Simulation summary

a cubic-derived (Fm-3m) HfO2 (100) film with 8 layers of metal ions and vacuum on both sides (bare surfaces, constrained to its original symmetry) was studied in r²SCAN+rVV10 (remark: not checked against measurements; keeps its phase only while its symmetry is held), where its interlayer separation Δz between cation planes 1 and 2 (plane 1 at the surface, two-face average) equals 2.451 angstrom, its interlayer separation Δz between cation planes 2 and 3 (plane 1 at the surface, two-face average) equals 2.539 angstrom, its interlayer separation Δz between cation planes 3 and 4 (plane 1 at the surface, two-face average) equals 2.516 angstrom and its interlayer separation Δz between cation planes 4 and 5 (plane 1 at the surface, two-face average) equals 2.519 angstrom.